First-principles data

MS2 run on ordered In0.25Al0.25Ga0.5P0.75As0.25 [Pm] finished: hole mass (harmonic mean over directions) = 0.266 m_e, energy of mixing from InGa3P3As and InAl3P3As in the Pm structure = -3.413 meV/atom
BLYP+D3(BJ) run on Bi4S3O3 [Cc] finished: hole mass (harmonic mean over directions) = 0.982 m_e
PBEsol run on CsSnF3 [Pnma] (remark: doubtful: this method may have relaxed the cell to another structure than the given one) finished: hole mass (harmonic mean over directions) = 1.670 m_e, shear modulus (Hill average) = 7.64 GPa, Young's modulus (Hill average) = 19.60 GPa
PBEsol run on Rb2GeClBr3 [Immm] finished: hole mass (harmonic mean over directions) = 0.144 m_e, shear modulus (Hill average) = 8.52 GPa, Young's modulus (Hill average) = 22.32 GPa, Poisson's ratio (Hill average) = 0.310, longitudinal speed of sound in a polycrystal = 2.920 km/s